ordered Cs0.5Li0.5Sn (space group Fd-3m, #227)
functional: HSE06
calculated band-gap energy: 0.7 eV

Cu2NiWS5 (space group Ibam, #72)
functional: r2SCAN+rVV10
calculated band-gap energy: 0.9 eV

SnMoO4 (space group Pmn21)
functional: r2SCAN+U
calculated band-gap energy: 0.6 eV

Chevrel-phase Mo3Te4, treated as non-magnetic
functional: r2SCAN+rVV10
calculated band-gap energy: 0.0 eV
experiment: Mo3Te4 (hR15, R-3): band gap = 0 eV (a metal, no gap)

Nb3TcO10 (space group I4/mmm, #139)
functional: r²SCAN
calculated band-gap energy: 0.0 eV

YCuAlP (space group P21/m, #11)
functional: r2SCAN+rVV10
calculated band-gap energy: 0.0 eV

silicon(IV) bromide (space group Pbcn, #60)
functional: HSE06
calculated band-gap energy: 5.4 eV

BaCdPF (space group P63mc)
functional: HSE06
calculated band-gap energy: 1.9 eV